According to PBE0-D3(BJ)//ωB97X-D3(BJ), the gas-phase ion-pair formation e⁻ + Ru(EtCp)Et → RuEt⁺ (rearranged) + EtCp⁻ + e⁻ (remark: not checked against measurements) has a 0 K thermochemical limit for the reaction of 9.17 eV.
At the ωB97M-V//ωB97X-D3(BJ) level, IrI(CO)2⁺ formation via neutral loss of CO from IrI(CO)3⁺ in the gas phase (remark: not checked against measurements) shows a D(0 K) of 1.90 eV.
At the optB88-vdW on rev-vdW-DF2 geometries level, an ordered monolayer of the carboxylic acid C5H10O2 (R-COOH → RCOO* + H*, R = butyl, H* on a surface anion) on bare anatase TiO2(101) slab (areal density 3.45 nm⁻², 2-molecule supercell) (remark: not checked against measurements) shows a grafting energy per molecule from the vapour onto the ungrafted surface (favourable when negative) of -1.81 eV.
According to r2SCAN+rVV10, the removal of one surface atom as H2O(g) on initially clean monoclinic ZrO2(-111) with 10.5 HBr per nm² adsorbed (1.33 nm² slab cell) (remark: not checked against measurements; a rebuilt layer, which a real surface needn't reach; an upper bound) has a removal energy at the easiest site found, with any ligands taken from the surface of 0.81 eV.
At the transition-state theory on rev-vdW-DF2//r2SCAN+rVV10 level, tetrakis(dimethylamido)hafnium adsorbed on a full inhibitor layer of ethanol (bound by EtOH → C2H5O* + ½ H2; 4.7 per nm²), less one molecule per cell, on bare Cu(111) (1.48 nm² cell, gas at 10 Pa) (remark: not checked against measurements; the inhibitors move aside, over an unknown barrier; with estimated vibrations) shows a log10 θeq of the intact molecule at 250 °C, neglecting reactions of -13.7.
At the RPBE//rev-vdW-DF2 level, CH3CH(CH2)CH3 transfer from Al(CH3CH(CH2)CH3)3Cl* to RhCl2* forming Al(CH3CH(CH2)CH3)2Cl* and Rh(CH3CH(CH2)CH3)Cl2* on Al/Rh-terminated RhAl(110) (remark: a much lower path may exist; further bonds break past the saddle) shows a barrier height from the separately adsorbed reactants of 1.31 eV.
At the transition-state theory on r2SCAN+rVV10 level, the reaction [C4H9S]* + Mo(MeCp)(CO)2(NO) → [C4H9S]Mo(MeCp)(CO)(NO)* + CO (Mo(MeCp)(CO)2(NO) = dicarbonyl(methylcyclopentadienyl)(nitrosyl)molybdenum) at a full inhibitor layer of butanethiol (bound by BuSH → C4H9S* + ½ H2; 5.9 per nm²), less one molecule per cell, on bare Mo(110) surface (10 Pa gas pressure, 1.54 nm² cell) (remark: not checked against measurements; from a constrained structure, not a true saddle; other bonds change too; the top may be a constrained point on the way into the layer; with estimated vibrations) shows a log10 of the net rate per site in s⁻¹ at 150 °C, ignoring competing reactions of -21.0, a log10 of the net rate per site in s⁻¹ at 250 °C, ignoring competing reactions of -17.4 and a log10 of the net rate per site in s⁻¹ at 350 °C, ignoring competing reactions of -15.0.
According to DFT-LDA, wurtzite-type Al0.75Sc0.25N with calcium substituted on 8.33% and hafnium on 8.33% of the cation sites (unstressed single-domain crystal, disorder represented by a single Al28Sc12Hf4Ca4N48 quasirandom cell) (remark: not checked against measurements) has a piezoelectric stress coefficient e33 of 3.04 C/m2, a piezoelectric stress coefficient e31 of -0.83 C/m2, a piezoelectric stress coefficient e15 of -0.27 C/m2 and an effective e31 of a clamped film of -3.35 C/m2.
According to DD-PBE0 on HSE06 geometries, the vacancy-F pair (Vac_{Si}–F_{O}) in sinoite (Si2N2O) (q = -1, S = 1, approximate C1 symmetry) has a total spin population on the F atoms of 0.00 electrons, a total spin population on the N atoms of 1.93 electrons, a total spin population on the O atoms of 0.02 electrons and a total spin population on the Si atoms of 0.05 electrons.
At the r2SCAN+rVV10 level, the reaction O-H* + SiMe3(OMe) → O-SiMe3* + MeOH (first ligand exchange) on amorphous SiO2 with 4.1 OH per nm² (1.45 nm² cell) (remark: not checked against measurements; one patch of a glass that a learned potential made) shows an adsorption energy prior to reaction, negative for binding of -1.04 eV, an E(separated products) − E(separated reactants) of -0.46 eV, an energy change from separated reactants to products still adsorbed on the surface of -0.84 eV and an E_des of the gaseous product of 0.38 eV.
According to r2SCAN meta-GGA, an In atom (bonded to 6 O; 3.93 Å from the defect) at an O vacancy (charge +2; the missing O was bonded to 1 In and 2 Ga; nearest metals Ga at 2.1 Å, In at 2.3 Å, Ga at 2.8 Å, In at 3.4 Å and Ga at 3.4 Å) in amorphous In-Ga oxide (In:Ga = 3:1) (remark: such values missed their lab check, which had only other elements; a learned potential made the glass; includes a lasting rearrangement of the glass) has a ¹¹⁵In C_Q of -266 MHz and an asymmetry ηQ of the quadrupole coupling tensor of 0.26.
At the PBEsol + transition-state theory with r2SCAN vibrations level, Al3Sc (space group Pm-3m) (0.2 at.% excess Al) (remark: the same calculation in r2SCAN missed its lab check on diffusion in compounds; a lower path may exist) shows a diffusion activation energy Q of Al for net transport, not tracer diffusion, at 300 °C of 2.70 eV, a log10 D_Al (cm²/s) at 100 °C, net transport, not tracer of -36.9, a log10 D_Al (cm²/s) at 300 °C, net transport, not tracer of -24.2 and a log10 D_Al (cm²/s) at 400 °C, net transport, not tracer of -20.7.
According to ωB97M-V/C-PCM//B3LYP-D4, the GeHF2-GeH3 + CH3COOOH reaction (aqueous Ge-Ge oxidation, cluster model of Ge) (3 additional H2O treated explicitly, etchant at 1 mol dm⁻³, oxidation in one elementary step as an alternative to the lowest route found) (remark: this method missed its lab check; probably too high, as this functional overestimates saddles with a long O-O bond; ωB97M-V's barriers for Ge and SiGe are far above those from measured etch rates) has an effective activation Gibbs energy at 25 °C (maximum rise above the lowest preceding minimum, reactants included) of 129.7 kJ/mol.
According to LDA on r2SCAN+rVV10 geometries, a short-circuited Pt(001)/BaTiO3(001)/Pt(001) capacitor with a tetragonal P4mm film (17 cation planes with TiO2 outermost, ε_biaxial = -3%, Pt in the fcc structure strained to the film's in-plane cell, sharp-interface monodomain model) (remark: the same calculation in HSE06 missed its lab check; a band edge is near the Fermi level in r2SCAN+rVV10, so carriers may spill into the film) has an electron SBH at the interface on the tail side of the polarization vector of 0.45 eV, a Φn (P pointing toward the interface) of -0.14 eV, a Schottky barrier for holes ΦBp (P away from the contact) of 1.37 eV and a hole Schottky barrier height with polarization pointing toward the interface of 1.97 eV.
According to r2SCAN meta-GGA, an O atom (bonded to 2 In and 1 Ga; 2.62 Å from the defect) at an O vacancy holding one H (charge -1; as H on metal; the missing O was bonded to 1 In and 3 Ga; nearest metals Ga at 2.0 Å, Ga at 2.2 Å, Ga at 2.5 Å, In at 2.5 Å and In at 2.9 Å) in am-InGaZnO4 (remark: not checked against measurements; a learned potential made the glass; metals trap two of the electrons, and in HSE06 such forms are almost never as stable as charge +1; without the cell's charged background, about 0.2 eV higher per unit of positive charge; with the core hole its sign may differ) has an initial-state O 1s binding energy relative to the average for oxygen in the defect-free film of -0.29 eV and a change in the atom's initial-state O 1s binding energy on introducing the defect of 0.33 eV.
According to PBE0-D3(BJ), gaseous FeCpEt(CO)2 has a smallest Fe-C interatomic distance, central atom to ligand of 1.738 angstrom, a longest Fe–C coordination distance at the Fe center of 2.101 angstrom, an intrinsic atomic orbital charge on the central Fe of 0.70 e and a Bader charge of the central Fe atom of 0.81 e.
According to r2SCAN + transition-state theory with a kT/h prefactor, an O vacancy near the interface of amorphous Al2O3 on amorphous In3GaZn2O8 (0.4 Å into the amorphous In3GaZn2O8 from interface 1, total charge +2, reaction: H in the O vacancy + H on a nearby anion → the vacancy + H2) (remark: one path at one site in one model; not checked against measurements) has a decadic logarithm of the forward rate constant in 1/s, corrected for zero-point energy, at 125 °C of 1.9, a decadic logarithm of the forward rate constant in 1/s, corrected for zero-point energy, at 400 °C of 6.6, a log10(k_reverse [s⁻¹]) at 125 °C, incl. ZPE of 6.2 and a log10(k_reverse [s⁻¹]) at 400 °C, incl. ZPE of 9.2.
According to r2SCAN+rVV10, wurtzite Al0.67Sc0.33N with La on 2.08% of the cation sites (stress-free, one quasi-random Al31Sc16LaN48 cell) has a density (ρ) of 3.508 g/cm³, an effective polar phonon frequency normal to the c axis of 593 cm^-1 and an effective frequency of polar phonons polarized along c of 476 cm^-1.
At the ωB97X-D3(BJ) level, an intermediate of the gas-phase silylation Ir(acac)(CO)2 + Si2H6 → Ir(SiH3)(CO)2 + SiH3OC(CH3)(CHC(CH3)(O)) (singlet, whose only reacting bonds are the old Ir-O and the new Ir-Si; acac: acetylacetonate) shows a S − ΣS(free reactants) at 298 K, 1 bar of -153.0 J/(mol K), a bond length d_Ir–Si of the additional bond between the two reacting species of 2.36 angstrom, a Mayer bond index of the additional Ir–Si bond joining the two reactants of 0.88 and a Hirshfeld charge of the first reactant fragment of 0.17 e.
According to r2SCAN meta-GGA, an O atom (bonded to 4 In; 2.99 Å from the defect) at an O vacancy holding one H (charge +1; as H on metal; the missing O was bonded to 3 In; nearest metals In at 2.0 Å, In at 2.1 Å, In at 2.5 Å, Ga at 3.2 Å and In at 3.5 Å) in amorphous oxide of In and Ga in the atomic ratio 1:1 (remark: such values missed their lab check; a learned potential made the glass) has a ¹⁷O quadrupolar coupling constant C_Q of 1.56 MHz and an asymmetry ηQ of the quadrupole coupling tensor of 0.70.
According to r2SCAN on r2SCAN+rVV10 geometries, an F atom (bonded to Si of the surface; accepting an H bond from O) of reacted F2 (split into F (on Si) and HF (with H from the slab, with no bond to the surface)) on (0001)-oriented 4H-SiC with a single OH attached to every outermost silicon atom (surface concentration Γ = 1.02 nm⁻²) (remark: an idealized termination; other products may be lower) has a net Bader charge of the fluorine atom in the ground state of -0.84 e, a final-state Bader charge of F, including the core-hole charge of -0.04 e and a number of electrons gained by the adsorbate on core-hole formation from Bader analysis, which overestimates the charge transfer of 0.19.
According to PBE0-D3(BJ), gaseous GeH3Br has a dipole moment μ of 1.93 D, an E_HOMO of -8.21 eV, a calculated energy difference between the LUMO and the HOMO of 7.25 eV, a ZPE of 63.2 kJ/mol, a standard molar entropy at 298 K of 276 J/(mol K) and a harmonic frequency of the strongest IR band of 832 cm^-1.
According to scalar-relativistic PBE0, an isolated neutral Ge–Rh atom pair (state: lowest found, energy reference: free atoms) (remark: not checked against measurements) has an interaction energy ΔE_int at 0.3 Å of 8992.3 eV, an interaction energy ΔE_int at 0.35 Å of 6006.1 eV, an interaction energy ΔE_int at 0.4 Å of 4179.8 eV, an interaction energy ΔE_int at 0.45 Å of 3023.5 eV, an interaction energy ΔE_int at 0.5 Å of 2169.6 eV and an interaction energy ΔE_int at 0.6 Å of 1141.9 eV.
At the r2SCAN+rVV10 with PBEsol's Born charges and ε∞ level, perovskite BaZrO3 with 6 Ca for Ba in 8 formula units (one quasi-random cell, stress-free, space group P42mc, pseudocubic axes a ≤ b ≤ c, single domain at 0 K and fixed strain) (remark: not checked against measurements; the perovskite cell's tilts and polarity may come from its cation order; the cell is polar, so this may be a frozen ferroelectric's response) shows a c-axis relative permittivity between −1 and +1 MV/cm of 56.3, an induced polarisation along the c axis at 1 MV/cm of 4.90 μC/cm² and a dielectric energy density at an applied field of 1 MV/cm in the c direction of 2.44 J/cm³.